Simulation summary

formula	case	method	remark	result
amorphous Ga-Zn oxide (Ga:Zn = 2:1)	Ga atom (bonded to 4 O; 2.02 Å from the defect) at an O vacancy (charge +2; the missing O was bonded to 3 Ga; nearest metals Ga at 2.0 Å, Ga at 2.5 Å, Ga at 3.1 Å, Ga at 3.5 Å and Ga at 3.5 Å)	HSE06 on r2SCAN geometries	such values missed their lab check; a learned potential made the glass; the sign means little, as η is near 1	⁷¹Ga C_Q -29.7 MHz
amorphous ternary oxide containing indium and gallium in a mole ratio of 1 to 1	Ga atom (bonded to 4 O; 3.25 Å from the defect) at interstitial H (charge -1; as H on metal; nearest metals In at 1.8 Å, Ga at 2.9 Å, Ga at 3.0 Å, Ga at 3.2 Å and Ga at 3.3 Å)	HSE06 on r2SCAN geometries	such values missed their lab check; a learned potential made the glass; usually not the lowest form at this charge	⁷¹Ga C_Q 24.9 MHz
amorphous ternary oxide containing gallium and zinc in a mole ratio of 5 to 1	Ga atom (bonded to 4 O; 2.75 Å from the defect) (the lower in coupling of 2 such) at interstitial H (charge -1; as a hydroxyl; nearest metals Zn at 2.2 Å, Ga at 2.6 Å, Ga at 2.7 Å, Ga at 2.8 Å and Ga at 2.9 Å)	r2SCAN	such values missed their lab check; a learned potential made the glass; metals trap two of the electrons; includes a lasting rearrangement of the glass	⁷¹Ga C_Q -17.7 MHz; EFG asymmetry parameter η 0.72
amorphous ternary oxide containing indium and gallium in a mole ratio of 1 to 5	Ga atom (bonded to 4 O; 3.99 Å from the defect) at an O vacancy (charge 0; the missing O was bonded to 3 Ga; nearest metals Ga at 1.5 Å, Ga at 1.8 Å, Ga at 2.4 Å, Ga at 2.9 Å and In at 3.6 Å)	LAK on r2SCAN geometries	such values missed their lab check; a learned potential made the glass	⁷¹Ga C_Q 11.9 MHz
Ga₂O₃ (amorphous)	Ga atom (bonded to 5 O; to 4 O without the defect; 3.78 Å from the defect) at an O vacancy holding two H (charge 0; as two H on metals; the missing O was bonded to 3 Ga; nearest metals Ga at 1.6 Å, Ga at 2.0 Å, Ga at 2.1 Å, Ga at 3.0 Å and Ga at 3.6 Å)	LAK on r2SCAN geometries	such values missed their lab check; a learned potential made the glass	⁷¹Ga C_Q -18.3 MHz
amorphous In-Ga-Zn oxide (In:Ga:Zn = 1:4:1)	Ga atom (bonded to 4 O; 3.75 Å from the defect) at interstitial H (charge +1; as a hydroxyl; nearest metals Ga at 2.4 Å, Zn at 2.5 Å, In at 2.6 Å, In at 2.8 Å and Zn at 3.4 Å)	HSE06 on r2SCAN geometries	such values missed their lab check; a learned potential made the glass; the sign means little, as η is near 1	⁷¹Ga C_Q -17.6 MHz
amorphous ternary oxide containing indium and gallium in a mole ratio of 1 to 2	Ga atom (bonded to 5 O; to 4 O without the defect; 3.61 Å from the defect) at interstitial H (charge -1; as H on metal; nearest metals In at 1.8 Å, In at 2.0 Å, Ga at 2.7 Å, Ga at 2.9 Å and Ga at 3.0 Å)	HSE06 on r2SCAN geometries	such values missed their lab check; a learned potential made the glass; usually not the lowest form at this charge	⁷¹Ga C_Q -10.0 MHz
amorphous In-Ga-Zn oxide (In:Ga:Zn = 2:3:1)	Ga atom (bonded to 5 O at 1.87 to 2.15 Å), defect-free, quenched sample 7	HSE06 on r2SCAN geometries	such values missed their lab check; a learned potential made the glass	⁷¹Ga C_Q 30.8 MHz
amorphous In-Ga-Zn oxide (In:Ga:Zn = 1:2:1)	Ga atom (bonded to 4 O; 2.45 Å from the defect) at interstitial H (charge +1; as a hydroxyl; nearest metals Ga at 2.4 Å, Ga at 2.5 Å, In at 2.6 Å, Ga at 2.7 Å and In at 3.0 Å)	r2SCAN	such values missed their lab check; a learned potential made the glass	⁷¹Ga C_Q 30.7 MHz; EFG asymmetry parameter η 0.04
amorphous ternary oxide containing gallium and zinc in a mole ratio of 1 to 1	Ga atom (bonded to 4 O; 3.69 Å from the defect) at an O vacancy holding one H (charge -1; as H on metal; the missing O was bonded to 2 Ga and 1 Zn; nearest metals Ga at 1.9 Å, Zn at 2.1 Å, Ga at 2.6 Å, Zn at 3.0 Å and Zn at 3.1 Å)	r2SCAN	such values missed their lab check; a learned potential made the glass; metals trap two of the electrons	⁷¹Ga C_Q -15.6 MHz; EFG asymmetry parameter η 0.52
amorphous ternary oxide containing gallium and zinc in a mole ratio of 1 to 2	Ga atom (bonded to 4 O; 2.28 Å from the defect) at interstitial H (charge +1; as a hydroxyl; nearest metals Ga at 2.3 Å, Zn at 2.4 Å, Ga at 2.4 Å, Ga at 2.6 Å and Zn at 2.7 Å)	r2SCAN	such values missed their lab check; a learned potential made the glass	⁷¹Ga C_Q 7.4 MHz; EFG asymmetry parameter η 0.31